1. BaAgCu₃Se₃ in Cmcm, orthorhombic: HSE calculated min. direct gap 1.79 eV
2. NiAs-type BaO in P63/mmc: r²SCAN+rVV10 E_f -2.71 eV atom⁻¹ [experiment: BaO (NaCl type, Fm-3m): formation enthalpy -553.5 kJ/mol (298 K)]
3. Al₂CrO₆ in R3m, rhombohedral: r²SCAN incompressibility 119 GPa
4. ScMgH₄ in P4/mmm, tetragonal: r²SCAN+rVV10 lowest principal plasma energy 3.70 eV, planar-surface αs 54 %, −ε′/ε″ (633 nm) 0.38, reflectance (633 nm) 40 %
5. Sr₂(SeO₃)(TeO₃) in P2₁/m, monoclinic: r²SCAN crystal density 4.94 g/cm³, signed distance to the hull of all other phases (positive above) 27 meV/atom, cohesive energy 4.60 eV atom⁻¹
6. BaSrNb₂O₇ in Cmc2₁, orthorhombic: r²SCAN, at 0 K, by one route Ps 31.9 μC cm⁻²
7. AgCaO2 in Cmme: r²SCAN+rVV10 total magnetic moment per atom 0.00 μB/atom
8. TcAlB in Cmcm, orthorhombic: r²SCAN crystal density 6.79 g/cm³, cohesive energy 5.76 eV atom⁻¹, electronic density of states at the Fermi level N(EF) 0.254 per eV per atom